Calculated properties

K$_{4}$CdBi$_{2}$ in R$\bar{3}$m, rhombohedral by DFT (PBEsol) -> atomic volume 46 Å3/atom
ordered LiIn$_{0.75}$Ga$_{0.25}$ in P4/mmm, tetragonal by r2SCAN meta-GGA -> theoretical density 5.034 g/cm³, average distance from each atom to its closest neighbor 2.857 Å, unit-cell parameter a 3.187 Å, lattice parameter c 14.35 Å, ⟨d$_{NN}$⟩ (Li site, 12-fold coordination) 2.980 Å
RbMg$_{4}$Bi$_{3}$ in P4/mmm, tetragonal by PET-OMat-S (machine-learned potential) -> shear modulus (VRH average) 9.09 GPa, isotropic Young's modulus in the Voigt–Reuss–Hill (VRH) scheme 23.45 GPa, elastic stiffness constant C$_{11}$ 43.50 GPa, elastic stiffness constant C$_{12}$ 9.86 GPa, elastic stiffness constant C$_{13}$ 10.13 GPa, elastic stiffness constant C$_{33}$ 25.40 GPa
ordered Cd$_{2}$Sn$_{0.5}$Si$_{0.5}$O$_{4}$ in I$\bar{4}$, tetragonal by TASK -> m$_{h}$* (harmonic average over directions) 2.059 m₀
Pd$_{2}$AuZn$_{3}$ in P4/mmm, tetragonal by PET-OMAD-S (machine-learned potential) -> shear modulus (VRH average) 41.47 GPa, isotropic Young's modulus in the Voigt–Reuss–Hill (VRH) scheme 113.6 GPa, elastic stiffness constant C$_{11}$ 190.5 GPa, elastic stiffness constant C$_{12}$ 116.5 GPa, elastic stiffness constant C$_{13}$ 134.6 GPa, elastic stiffness constant C$_{33}$ 159.5 GPa
ordered Ga$_{0.6}$Al$_{0.4}$As$_{0.8}$Sb$_{0.2}$ in Imm2, orthorhombic by HSE06 hybrid DFT -> atomic volume 24 Å3/atom
ZrTa$_{2}$C in Cmmm, orthorhombic, -1% (001) biaxial strain by DFT (PBEsol) -> lowest Γ-point phonon frequency excluding acoustic modes (imaginary reported as negative) 110.2 cm^-1
V$_{4}$CrFe in P4/mmm, tetragonal by PET-OMat-S (machine-learned potential) -> shear modulus (VRH average) 63.58 GPa, isotropic Young's modulus in the Voigt–Reuss–Hill (VRH) scheme 172.4 GPa, elastic stiffness constant C$_{11}$ 320.3 GPa, elastic stiffness constant C$_{12}$ 148.5 GPa, elastic stiffness constant C$_{13}$ 134.0 GPa, elastic stiffness constant C$_{33}$ 325.6 GPa
YRh$_{2}$NiB in P4/mmm, tetragonal by HSE06 hybrid DFT (remark: without LO-TO splitting) -> top zone-centre optical mode 500 cm^-1
ordered Ga$_{2}$Sb$_{0.5}$As$_{0.5}$Bi in I$\bar{4}$, tetragonal by HSE06 hybrid DFT -> theoretical band-gap energy 0.0 eV
Ca$_{2}$CdI$_{5}$Br in Cm, monoclinic by rVV10 -> formation energy -1.7 eV per atom
GaBAs$_{2}$ in P$\bar{4}$m2, tetragonal, 9 GPa by r2SCAN meta-GGA -> atomic volume 17 Å3/atom
K$_{3}$Na$_{6}$As$_{2}$P in Immm, orthorhombic, +3% (010) biaxial strain by HSE03 (remark: without LO-TO splitting) -> top zone-centre optical mode 202 cm^-1
TaNi$_{5}$ in Cmmm, orthorhombic, (001) plane strained biaxially by -2.25%, remaining dimensions unchanged by HISS -> electronic DOS in a window of about ±0.2 eV centered on the Fermi energy 0.365 states/eV per atom, E$_{strain}$ 19.90 meV per atom, average in-plane normal stress (+ tensile, − compressive) -13.28 GPa
SnPtS$_{2}$Te$_{2}$ in P2/m, monoclinic, -3.6% axial strain in the [100] direction by optB88-vdW -> atomic volume 26 Å3/atom
CaMn2O8 in P-3m1 by MACE-MPA-0+D3(BJ) (machine-learned potential) (remark: without LO-TO splitting) -> top zone-centre optical mode 985 cm^-1